{"compound": "tetragonal LaFe4Al8", "space_group": "I4/mmm, no. 139", "system": "-2.25% biaxial strain in the (001) plane, other dimensions held", "method": "AM05", "theoretical band gap [eV]": 0.00}
{"compound": "tetragonal Ru2CoNiAl4", "space_group": "P4mm, no. 99", "system": "on the lattice of Ru2PtNiAl4", "method": "LDA", "theoretical band gap [eV]": 0.00}